{"compound": "VTaGe4", "space_group": "Pmc21", "system": "+1% uniaxial strain parallel to [001]", "method": "r²SCAN", "mean density of states in a window of roughly ±0.4 eV centred on E_F [states/eV per atom]": 0.532, "strain-induced change in total energy [meV per atom]": 0.890, "stress along the uniaxial loading direction (positive for tension) [GPa]": 1.955}
{"compound": "Au3Pd5Sn8", "space_group": "Pm", "system": "fixed Au3Cu5Sn8 cell", "method": "r²SCAN+SOC", "mean density of states in a window of roughly ±0.4 eV centred on E_F [states/eV per atom]": 0.390}
{"compound": "PdPt2Se3", "space_group": "Cmc21", "method": "PBE", "mean density of states in a window of roughly ±0.4 eV centred on E_F [states/eV per atom]": 0.564}
{"compound": "W3TiS7Se", "space_group": "P3m1", "method": "r²SCAN", "mean density of states in a window of roughly ±0.4 eV centred on E_F [states/eV per atom]": 0.153}